crystal	space group	case	functional	remark	top zone-centre optical mode [cm-1]
Cd2STe	P3m1	+3% equibiaxial strain in (0001)	Stillinger-Weber (force field)	without LO-TO splitting	332